First-principles data

formula & case & functional & distance from the O atom to its nearest neighbour, Se (charge +1) [Å] \\
\hline
wurtzite CdSe & point defect O(i) & r2SCAN+rVV10 & 1.77 \\